At the DFT (PBEsol) level, La2SiO5 in C2/c shows an electron effective mass of 0.70 m_0.
According to r2SCAN meta-GGA, Sr₃HfSnO₇ in I4mm has an electron effective mass of 0.45 m_0.
At the vdW-DF2 level, TiWO₅ in Pmc2₁ (under uniaxial strain of +0.75% in the [100] direction) shows an electron effective mass of 0.97 m_0.
According to TASK, PbBeZn2Se4 in P3m1 has an electron effective mass of 1.25 m_0.
According to DFT (PBEsol), Os₂Sb₂TeS in P-1 (-3.6% axial strain along [010] at fixed cross-section) (remark: doubtful) has an electron effective mass of 0.50 m_0.
At the DFT (PBEsol) level, PbCd₃SeTe₃ in Pmm2 (-0.5% (001) biaxial strain) shows an electron effective mass of 0.25 m_0.
At the mBEEF level, CsBaP in P4/nmm shows an electron effective mass of 0.39 m_0.
At the rev-vdW-DF2 level, C₂BiO₃ in C2/m (remark: doubtful) shows an electron effective mass of 1.93 m_0.
At the DFT-LDA level, InNF in C2/m shows an electron effective mass of 1.33 m_0.
According to HSE06+D3(BJ), YHCl2 in P63/mmc (+1% uniaxial strain along [1-100]) (remark: doubtful: the result may have an error that comes from the set-up or the analysis) has an electron effective mass of 0.97 m_0.
At the DFT-LDA level, C₁₀H₂₄Cu₂N₄O₈ in P-1 (remark: not the ground state; doubtful) shows an electron effective mass of 3.34 m_0.
According to r2SCAN meta-GGA, cotunnite (PbCl2) in Pnma (+1.5% shear strain between [010] and [100]) has an electron effective mass of 0.85 m_0.